At the r2SCAN level, cubic RhCoFeMn (space group F-43m) shows a largest local moment of 3.56 Bohr magnetons, a magnetization of 2.07 T, a Fermi-level spin polarization magnitude of 56 % and an energy of the lowest non-ferromagnetic order relative to the ferromagnetic state of 175 meV per magnetic atom.
At the r2SCAN level, orthorhombic Tc₂LuGeC (space group Cmcm) shows a ρ of 10.01 g/cm^3, a signed distance to the hull of all other phases (positive above) of 17 meV/atom, an atomization energy per atom of 6.10 eV/atom and a DOS(EF) of 0.57 per eV per atom.